{"compound": "wurtzite-derived MgGeN₂", "system": "at 600 K", "method": "r²SCAN", "wavenumber below which vibrational modes carry 50% of the heat current [cm-1]": 92, "wavenumber below which vibrational modes carry 90% of the heat current [cm-1]": 235}
{"compound": "β-Zr₂O(PO₄)₂", "system": "at 300 K", "method": "r²SCAN", "wavenumber below which vibrational modes carry 50% of the heat current [cm-1]": 75, "wavenumber below which vibrational modes carry 90% of the heat current [cm-1]": 217}
{"compound": "CdAl₄P₄Se", "space_group": "R3m", "system": "at 300 K", "method": "r²SCAN", "wavenumber below which vibrational modes carry 50% of the heat current [cm-1]": 112, "wavenumber below which vibrational modes carry 90% of the heat current [cm-1]": 240}
{"compound": "NiSiTe", "space_group": "Pca21", "system": "at 300 K", "method": "r²SCAN", "wavenumber below which vibrational modes carry 50% of the heat current [cm-1]": 61, "wavenumber below which vibrational modes carry 90% of the heat current [cm-1]": 130}
{"compound": "MgPdF6", "space_group": "P-31c", "system": "at 300 K", "method": "r²SCAN", "wavenumber below which vibrational modes carry 50% of the heat current [cm-1]": 65, "wavenumber below which vibrational modes carry 90% of the heat current [cm-1]": 195}
{"compound": "Ba₂OI₂", "space_group": "Ibam", "system": "at 300 K", "method": "r2SCAN+rVV10", "wavenumber below which vibrational modes carry 50% of the heat current [cm-1]": 33, "wavenumber below which vibrational modes carry 90% of the heat current [cm-1]": 124}
{"compound": "IrGe", "space_group": "Pnma", "system": "at 600 K", "method": "r²SCAN", "wavenumber below which vibrational modes carry 50% of the heat current [cm-1]": 46, "wavenumber below which vibrational modes carry 90% of the heat current [cm-1]": 119}
{"compound": "AlIrBr₆", "space_group": "C2", "system": "at 300 K", "method": "r2SCAN+rVV10", "wavenumber below which vibrational modes carry 50% of the heat current [cm-1]": 37, "wavenumber below which vibrational modes carry 90% of the heat current [cm-1]": 80}
{"compound": "CaSc2Se4", "space_group": "P2/m", "system": "at 600 K", "method": "r2SCAN+rVV10", "wavenumber below which vibrational modes carry 50% of the heat current [cm-1]": 68, "wavenumber below which vibrational modes carry 90% of the heat current [cm-1]": 155}
{"compound": "Th3N4", "space_group": "R-3m", "system": "at 300 K", "method": "r²SCAN", "wavenumber below which vibrational modes carry 50% of the heat current [cm-1]": 50, "wavenumber below which vibrational modes carry 90% of the heat current [cm-1]": 186}
{"compound": "BaAlSiH", "space_group": "P3m1", "system": "at 600 K", "method": "r²SCAN", "wavenumber below which vibrational modes carry 50% of the heat current [cm-1]": 53, "wavenumber below which vibrational modes carry 90% of the heat current [cm-1]": 209}
{"compound": "chalcopyrite AgAlS₂", "space_group": "I-42d", "system": "at 300 K", "method": "r²SCAN", "wavenumber below which vibrational modes carry 50% of the heat current [cm-1]": 39, "wavenumber below which vibrational modes carry 90% of the heat current [cm-1]": 328}
{"compound": "HgInPSe", "space_group": "R3m", "system": "at 300 K", "method": "r2SCAN+rVV10", "wavenumber below which vibrational modes carry 50% of the heat current [cm-1]": 57, "wavenumber below which vibrational modes carry 90% of the heat current [cm-1]": 91}
{"compound": "In₂O(PO₄)", "space_group": "P-1", "system": "at 600 K", "method": "r²SCAN", "wavenumber below which vibrational modes carry 50% of the heat current [cm-1]": 54, "wavenumber below which vibrational modes carry 90% of the heat current [cm-1]": 228}
{"compound": "Ca2BiVO6", "space_group": "Cmc21", "system": "at 300 K", "method": "r²SCAN", "wavenumber below which vibrational modes carry 50% of the heat current [cm-1]": 45, "wavenumber below which vibrational modes carry 90% of the heat current [cm-1]": 337}
{"compound": "α-quartz SiO₂", "system": "at 600 K", "method": "r²SCAN", "wavenumber below which vibrational modes carry 50% of the heat current [cm-1]": 140, "wavenumber below which vibrational modes carry 90% of the heat current [cm-1]": 464}
{"compound": "NaGaO2", "space_group": "Pna21", "system": "at 600 K", "method": "r²SCAN", "wavenumber below which vibrational modes carry 50% of the heat current [cm-1]": 61, "wavenumber below which vibrational modes carry 90% of the heat current [cm-1]": 182}
{"compound": "BiAuO2", "space_group": "P21/m", "system": "at 600 K", "method": "r2SCAN+rVV10", "wavenumber below which vibrational modes carry 50% of the heat current [cm-1]": 35, "wavenumber below which vibrational modes carry 90% of the heat current [cm-1]": 157}
{"compound": "vacancy-ordered double perovskite Cs₂PtCl₆", "space_group": "Fm-3m", "system": "at 300 K", "method": "r2SCAN+rVV10", "wavenumber below which vibrational modes carry 50% of the heat current [cm-1]": 32, "wavenumber below which vibrational modes carry 90% of the heat current [cm-1]": 54}
{"compound": "Ba2La2NiTe2O12", "space_group": "R-3", "system": "at 600 K", "method": "r2SCAN+U", "wavenumber below which vibrational modes carry 50% of the heat current [cm-1]": 52, "wavenumber below which vibrational modes carry 90% of the heat current [cm-1]": 147}
{"compound": "MgZrPd₂Bi₂", "space_group": "I-42d", "system": "at 600 K", "method": "r²SCAN", "wavenumber below which vibrational modes carry 50% of the heat current [cm-1]": 37, "wavenumber below which vibrational modes carry 90% of the heat current [cm-1]": 71}
{"compound": "HgAu₂F₈", "space_group": "P4/mcc", "system": "at 300 K", "method": "r²SCAN", "wavenumber below which vibrational modes carry 50% of the heat current [cm-1]": 27, "wavenumber below which vibrational modes carry 90% of the heat current [cm-1]": 101}
{"compound": "SmAsO₄", "space_group": "I4₁/amd", "system": "at 600 K", "method": "r²SCAN", "wavenumber below which vibrational modes carry 50% of the heat current [cm-1]": 66, "wavenumber below which vibrational modes carry 90% of the heat current [cm-1]": 173}
{"compound": "moissanite-6H (SiC)", "system": "at 300 K", "method": "r²SCAN", "wavenumber below which vibrational modes carry 50% of the heat current [cm-1]": 172, "wavenumber below which vibrational modes carry 90% of the heat current [cm-1]": 362}
{"compound": "Ga₂Se₂S", "space_group": "Cc", "system": "at 600 K", "method": "r²SCAN", "wavenumber below which vibrational modes carry 50% of the heat current [cm-1]": 29, "wavenumber below which vibrational modes carry 90% of the heat current [cm-1]": 92}
{"compound": "Mn₅Ge₃", "space_group": "P6₃/mcm", "system": "at 600 K", "method": "r²SCAN", "wavenumber below which vibrational modes carry 50% of the heat current [cm-1]": 86, "wavenumber below which vibrational modes carry 90% of the heat current [cm-1]": 231}
{"compound": "Zn₂InCr₃S₈", "space_group": "R-3m", "system": "at 600 K", "method": "r²SCAN", "wavenumber below which vibrational modes carry 50% of the heat current [cm-1]": 45, "wavenumber below which vibrational modes carry 90% of the heat current [cm-1]": 149}
{"compound": "perovskite RbVF₃", "system": "at 300 K", "method": "r2SCAN+U", "wavenumber below which vibrational modes carry 50% of the heat current [cm-1]": 127, "wavenumber below which vibrational modes carry 90% of the heat current [cm-1]": 291}
{"compound": "LaO2", "space_group": "P-1", "system": "at 300 K", "method": "r²SCAN", "wavenumber below which vibrational modes carry 50% of the heat current [cm-1]": 53, "wavenumber below which vibrational modes carry 90% of the heat current [cm-1]": 141}
{"compound": "Sr₂CuF₆", "space_group": "Cmce", "system": "at 300 K", "method": "r²SCAN", "wavenumber below which vibrational modes carry 50% of the heat current [cm-1]": 60, "wavenumber below which vibrational modes carry 90% of the heat current [cm-1]": 183}
{"compound": "Ca₂NbN₃", "space_group": "Cmc2₁", "system": "at 600 K", "method": "r²SCAN", "wavenumber below which vibrational modes carry 50% of the heat current [cm-1]": 78, "wavenumber below which vibrational modes carry 90% of the heat current [cm-1]": 207}
{"compound": "Ag2In2GeO6", "space_group": "C2/m", "system": "at 600 K", "method": "r²SCAN", "wavenumber below which vibrational modes carry 50% of the heat current [cm-1]": 58, "wavenumber below which vibrational modes carry 90% of the heat current [cm-1]": 196}